Ir$_{3}$Ge$_{7}$(100)/MgO(100) interface
functional: r2SCAN+rVV10
remark: this method failed a lab check: work of separation
interface separation energy: 0.72 J m⁻²

YScO$_{3}$(001)/SrRuO$_{3}$(100) interface
functional: r2SCAN+rVV10
remark: this method missed its lab check
bulk static ε$_{r}$ of the film material along the surface normal: 23.9
bulk high-frequency dielectric constant of the film material along the film normal: 4.44